First-principles data

- fcc Ir(111) with 7.8 O atoms per nm², deposited at random and annealed, mean of 2 samples, 102 Å² surface cell: DFT (r2SCAN) mean length of the Ir–O bonds joining the added atoms to the substrate 2.04 Å